DFT results

r2SCAN+rVV10 gives an S atom (bonded to 2 O, and to 2 Ru of the surface) of intact adsorbed SO2 on bare, unpassivated (110) RuAl (surface coverage 1.00 nm⁻²) a shortest S–O bond length of 1.45 Å, a maximum bond distance r_max(S–O) of 1.57 Å, a S–Ru bond length to the surface of 2.24 Å and a vertical distance above the highest heavy atom of the adsorbate-free surface of 1.7 Å.

r2SCAN+rVV10 gives an S atom (in a molecule with no bond to the surface; bonded to 3 O and C) of intact adsorbed MeSO3H on amorphous SiO2 surface at a coverage of 4.1 OH per nm² (surface coverage 0.69 nm⁻²) (remark: one small patch, and a learned potential made the glass; the surface is metastable, as it has a lower form) a shortest S–O bond length of 1.43 Å, a maximum bond distance r_max(S–O) of 1.56 Å, a r(S-C) of 1.76 Å and a vertical distance above the highest heavy atom of the adsorbate-free surface of -0.6 Å.

r2SCAN+rVV10 predicts that an S atom (in CH3O2S; bonded to 2 O and C, and to Co of the surface) of reacted MeSO3H (split into CH3O2S (on Co) and OH (on Co)) on clean (0001) surface of cobalt (surface coverage 1.19 nm⁻²) (remark: other products may be lower) has a shortest S–O bond length of 1.50 Å, a maximum bond distance r_max(S–O) of 1.56 Å, a r(S-C) of 1.79 Å, a S–Co bond length to the surface of 2.11 Å and a vertical distance above the highest heavy atom of the adsorbate-free surface of 1.9 Å.